formula  symmetry  functional  optical reflectivity R at 450 nm [%]  optical reflectivity R at 550 nm [%]  optical reflectivity R at 633 nm [%]  optical reflectivity R at 650 nm [%]
Nb6P2N  C2/m  r2SCAN meta-GGA  55  56  57  57